MoNi2P12 (C2/c) by GGA-PBE → a-axis lattice constant 16.55 Å, b lattice parameter 5.740 Å, lattice parameter c 10.47 Å, cell angle beta (conventional cell) 115.9 °
TaPI (P-6m2), +4.5% shear strain between [11-20] and [1-100] by optB88-vdW → DOS within ~0.4 eV of EF 0.574 states/eV per atom
ordered Na2AuSb0.5As0.5 (Amm2), -1.5% biaxial strain in the (100) plane by GGA-PBE (remark: doubtful) → electron effective mass m* 0.13 m_e
TaAlLiP3 (Ama2) by GGA-PBE → calculated VBM–CBM gap 0.0 eV
ordered Ga0.25Sc0.75N (P-43m) by GGA-PBE → calculated minimum direct band gap 1.926 eV
ordered Ti0.5Zr0.5O2 (P21/m) by GGA-PBE → average Ti-site bond length (4 nearest neighbors) 1.954 Å
ordered Hf0.5Zr0.5 (P-6m2), +1% biaxial strain in the (0001) plane by GGA-PBE → lowest zone-centre optic mode frequency (negative when imaginary) 80.42 cm⁻¹
ZrTiSi4 (Pmmn), +3% biaxial strain in the (010) plane by r²SCAN → cell volume per atom 16 Å3/atom
GaAgSi (F-43m) by GGA-PBE → DOS within ~0.2 eV of EF 0.295 states/eV per atom, average electron speed at the Fermi level 9.256 10⁵ m/s, elastic stiffness constant C11 82.53 GPa, elastic stiffness constant C12 63.63 GPa, elastic stiffness constant C44 0.11 GPa, Hill shear modulus 3.54 GPa
ordered Ga3.5Al0.5NSb3 (R3m) by GGA-PBE → cell volume per atom 25 Å3/atom
ReMo3S6Se2 (Cm) by LDA (remark: doubtful: it includes the strain energy of another functional's geometry) → E_f -0.9 eV/atom
ordered Ga0.5Al0.5As0.5Sb0.5 (R3m), -0.8% biaxial strain in the (0001) plane by GGA-PBE → lowest zone-centre optic mode frequency (negative when imaginary) 55.59 cm⁻¹